r2SCAN+rVV10//rev-vdW-DF2 predicts that HCHO* → CH2* + O* on Mo(110) precovered with 2.9 (CH3)3CN/nm² (cell cross-section 1.75 nm^2) (remark: the same calculation in rev-vdW-DF2 missed its lab check on clean surfaces' barriers; the clean surface's cell may differ in width) has a transition-state destabilisation relative to the clean surface, both energies referenced to the gas (positive = less stable) of 0.28 eV.
HSE06 on r2SCAN geometries predicts that an O atom (bonded to 1 In and 2 Ga; to 2 In and 2 Ga without the defect; 3.10 Å from the defect) at an O vacancy (charge 0; the missing O was bonded to 3 Ga; nearest metals Ga at 1.2 Å, Ga at 1.7 Å, Ga at 3.0 Å, Zn at 3.1 Å and Ga at 3.5 Å) in amorphous indium gallium zinc oxide with an atomic ratio of In:Ga:Zn = 1:4:1 (remark: such values missed their lab check; a learned potential made the glass) has a ¹⁷O QCC (C_Q) of -3.10 MHz.
r2SCAN+rVV10 with HSE06 band edges gives interstitial As in MgZnSe2 (space group P-4m2) (an ordered alloy) (remark: a lower state may be missing; the guest may have taken a host atom's site; a charge may not be stable; the host's gap may be too narrow) an ε(1+/2+) − Ev of 0.53 eV and an Ec − ε(1+/2+) of 2.41 eV.
DD-r2SCAN gives the tungsten–sulfur complex (W(Hf)–S(O)) in monoclinic HfO2 (most favourable atomic arrangement for each defect charge) (remark: not checked against measurements) a relaxation volume in charge state +1 with the Fermi level at the valence band maximum of 9.4 Å^3 and a relaxation volume for q = +1, EF at the CBM of 10.6 Å^3.
rev-vdW-DF2//r2SCAN+rVV10 gives the reaction Ga(C2H5)2* + F* + C2H6(g) → Ga(C2H5)3* + HF(g) at the added Ga atom (originally bonded to 6 F) on GaF3 (01-12) with one GaF3 unit added (2.01 nm^2 surface supercell) (remark: not checked against measurements; a state may be metastable) an energy change on ligand uptake of 1.65 eV.
LAK with a full core hole on r2SCAN geometries predicts that the O atom (of those within 4 Å) whose 1s level changes most at an O vacancy (charge 0) in amorphous oxide of Ga and Zn in the atomic ratio 1:5 (remark: such values missed their lab check; a learned potential made the glass; some sites include a lasting rearrangement of the glass) has a shift in the centre of gravity of the O K-edge absorption with respect to the same atom in the absence of the defect, mean across 28 sites of 0.03 eV, an O K-edge XANES centroid shift vs. the same atom without the defect (min of 28 sites) of -0.28 eV, a defect-induced shift of the O K-edge XAS centroid for the same atom (highest of 28 sites) of 0.33 eV, a 1σ width of the distribution of O K-edge absorption centroid shifts over 28 sites of 0.15 eV, a change in centroid energy of an atom's O K-edge absorption on introducing the defect, averaged over the 8 sites with a first coordination shell of 1 Ga and 2 Zn of 0.10 eV and a change in centroid energy of an atom's O K-edge absorption on introducing the defect, averaged over the 6 sites with a first coordination shell of 1 Ga and 3 Zn of -0.11 eV.
DD-r2SCAN predicts that the sulfur–magnesium complex (S(As)–Mg(Ga)) in zinc-blende GaAs (most favourable atomic arrangement for each defect charge) has a relaxation volume in charge state 0 of 2.6 Å^3, a biaxial strain coefficient of the formation energy, (001) plane, tensile strain positive, charge state q = 0 of -14 meV/%, a dE_f/dε for uniaxial stress ∥ [110] (ε > 0 in tension, q = 0, min. over orientations) of -8 meV/% and a rate of change of the formation energy with uniaxial-stress tensile strain along [110], q = 0, highest value over orientations of -6 meV/%.
rev-vdW-DF2 predicts that the band of the symmetric Ga-O stretch of OH bonded to Ga and W (mixed with the bend of OH bonded to Ga and W; one mode per cell) at the reacting site after the step O-WF5* + H2O → O-WF4(OH)* + HF (earlier: WF6 binds at O-H and loses F as HF) on amorphous InGaZnO4 with 6.9 OH per nm² (1.2 nm² cell) (remark: such values missed their lab check in r2SCAN+rVV10; one small patch, and a learned potential made the glass; the product may have lower forms) has a harmonic vibrational frequency of 595 1/cm.
HSE06 on r2SCAN geometries predicts that the O atom (of those within 4 Å) whose 1s level changes most at interstitial H (charge -1) in In2O3 in the amorphous phase (remark: such values missed their lab check; a learned potential made the glass; some sites aren't minima in HSE06; some sites include a lasting rearrangement of the glass; most sites probably have a lower form) has a mean magnitude of the ¹⁷O quadrupolar coupling constant C_Q over 28 sites of 3.35 MHz, a minimum absolute nuclear quadrupole coupling constant C_Q of oxygen-17 among 28 sites of 0.98 MHz, a maximum magnitude of the ¹⁷O quadrupolar coupling constant C_Q over 28 sites of 5.14 MHz, a variability (1 SD) in the magnitude of the ¹⁷O QCC (C_Q) across 28 sites of 1.17 MHz, an average absolute quadrupolar coupling constant C_Q of O-17, 10 sites bonded to 3 In of 4.50 MHz and an average absolute quadrupolar coupling constant C_Q of O-17, 18 sites bonded to 4 In of 2.72 MHz.
PBEsol on HSE06 geometries gives Sc on Si's site in beta-Si3N4 (space group P63/m) (charge 0, spin 1/2, about Cs symmetry) a total net spin on nitrogen atoms of 1.00 electrons, a total net spin on scandium atoms of 0.00 electrons and a total net spin on silicon atoms of 0.01 electrons.
optB88-vdW//rev-vdW-DF2 predicts that HBr* → Br* + H* on D0₂₃-ZrAl3(110), Al termination (remark: not checked against measurements) has a reaction energy with each species adsorbed separately of -1.94 eV.
DFT-r2SCAN gives the nitrogen–nitrogen complex (N(O)–N(O)) in N2 O1 Si2 (space group Cmc2_1) (charge +2, atom: O with 2 Si at 1.63 Å, 3.3 Å from the defect) a QTAIM atomic charge of O in the ground state of -1.63 e and a change in O Bader charge relative to the perfect crystal of 0.01 e.
DFT-PBEsol gives perovskite BaTiO3 with 1 Ti replaced by Mg and 2 Ba by La in a supercell of 8 formula units (minimum-energy arrangement among those tried, cell and ions relaxed to zero stress, Cm, pseudocubic directions a ≤ b ≤ c, single-domain state, fixed cell, 0 K) (remark: the same calculation in r2SCAN+rVV10 missed its lab check; functionals disagree on whether it's polar; seems to include a switch that may be irreversible; the cell is polar, so this may be a frozen ferroelectric's response) a secant permittivity along a between ±1 MV/cm of 187, a field-induced polarization along a at 1 MV/cm (stiffer sense) of 12.43 μC cm⁻², a capacitive energy density at an a-axis electric field of 1 MV/cm with the stiffer polarity of 4.64 J/cm³, a P(1 MV/cm) − P(0) along a in the softer sense of 20.57 μC cm⁻² and an ESD at 1 MV/cm along a (softer bias polarity) of 4.63 J/cm³.
r2SCAN+rVV10//rev-vdW-DF2 predicts that Ni(tmeda)Cl2* + AlH3* → Ni(tmeda)Cl* + AlH3Cl* on the Al-terminated Ni2Al3(10-11) surface (tmeda: tetramethylethylenediamine) (remark: this method puts whole depositions too far uphill) has a reaction energy with each species adsorbed separately of -0.51 eV.
r2SCAN ΔSCF on r2SCAN+rVV10 geometries predicts that a surface Al atom (bonded to 3 N, and to Cl of the adsorbate; 1.7 Å below the adsorbate-free surface's top heavy atom; one of 3 alike) beside intact adsorbed SiCl4 on AlN (0001) face with adsorbed fluorine (F/top-layer Al atomic ratio = 0.75) (areal coverage of 1.00 per square nanometer) (remark: its lab check passed, but had no case like this; the slab has an unscreened polarization field; at best metastable, as a reacted form is lower; a bond of the surface opens) has a relaxation contribution to the Al 2p3/2 chemical shift with respect to the substrate peak of 0.08 eV.
HSE06 on r2SCAN geometries gives an O atom (bonded to 1 Ga and 2 Zn at 1.84 to 1.92 Å) in amorphous oxide of Ga and Zn in the atomic ratio 1:1 (melt-quench model no. 4, without defects) (remark: such values missed their lab check; a learned potential made the glass) a ¹⁷O QCC (C_Q) of 5.16 MHz.
HSE06 on r2SCAN geometries predicts that an O atom (bonded to 1 In and 3 Ga at 1.93 to 2.26 Å) in amorphous indium gallium zinc oxide with an atomic ratio of In:Ga:Zn = 1:2:1 (melt-quench model no. 6, without defects) (remark: such values missed their lab check; a learned potential made the glass) has a ¹⁷O QCC (C_Q) of 2.23 MHz.
HSE06+D3(BJ) gives a non-defective O atom near the interface of amorphous Al2O3 on SnO(001) (6.0 Å into the amorphous Al2O3 from interface 1, total charge +1, reaction: O-H → H on another O, sought towards the channel's middle) (remark: one path at one site in one model; the products have a lower arrangement; not checked against measurements) a barrier height for the reverse reaction of 0.14 eV and an energy of the final state relative to the initial state of 0.49 eV.
HSE06 ΔSCF on r2SCAN+rVV10 geometries gives a C atom (in C2H8N, which has no bond to the surface; bonded to 3 H and N; one of 2 alike) of reacted HNMe2 (turned into C2H8N (with H from the slab, with no bond to the surface)) on hydroxylated (0001) surface of α-Al2O3 with OH coverages of 5.1 nm⁻² (terminal) and 5.1 nm⁻² (bridging) (areal coverage of 0.73 per square nanometer) (remark: not checked against measurements; other products may be lower) a core-level C 1s binding-energy shift relative to C bonded to 3 H and N in gaseous HNMe2 of 1.23 eV.
DFT-HSE06 gives the potassium–zirconium complex (K(i)–Zr(Si)) in α-quartz SiO2 (charge 0, spin 1/2, about C1 symmetry, nucleus: O with 1 Si at 1.58 Å, 1 Zr at 2.02 Å and 1 K at 2.58 Å, 2.02 Å from the atom with the most spin) (remark: this charge is never the stable one) a ¹⁷O principal hyperfine coupling constant (smallest in magnitude) of -4.16 MHz, a principal component of A(¹⁷O) with the second-largest magnitude of -5.83 MHz, a ¹⁷O principal hyperfine coupling constant (largest in magnitude) of -11.2 MHz and a core-polarization contribution to the ¹⁷O isotropic hyperfine coupling constant of 0.74 MHz.
r2SCAN+rVV10 predicts that the etch step (*Ge)2(*GeH)Ge(OCH3) + HCl(g) → (*Ge)2GeCl(OCH3) + *GeH2 (HCl breaking the Ge-Ge dimer bond) on H/Ge(100)-(2×1) with H-Ge-Ge-H dimers (supercell cross-section 1.28 nm²) has a change in zero-point energy from the separated reactants to the transition state of -0.05 eV and a ZPE correction to the reaction energy (separated reactants → product) of 0.06 eV.
RPBE gives a lone Sb adatom at a square-microfaceted A step on Co(0001) a first-neighbor distance to Co at the foot of the step of 2.64 Å, a Bader charge at the step's foot of -0.02 e and a magnitude of the Hirshfeld-partitioned spin moment at the step foot of 0.10 Bohr magnetons.
DFT-r2SCAN predicts that titanium-doped ZrO2 in the polar Pca2_1 phase, Ti on 12.5% of cation sites (εxx = εyy = -2% referred to the polar phase's (111) plane, this phase's own lowest-energy orientation, one SQS realization, Zr28Ti4O64) (remark: not checked against measurements) has a ΔE relative to the polar Pca2_1 film of -0.5 meV per formula unit.
RPBE predicts that the hydrogen–vacancy complex (H(i)–V(W)) in 2H-WSe2 (2H polytype, at the measured lattice, charge -2, Cs but nearly C2v symmetry) has an average distance between the defect H atom and 2 neighboring W atoms of 1.877 Å.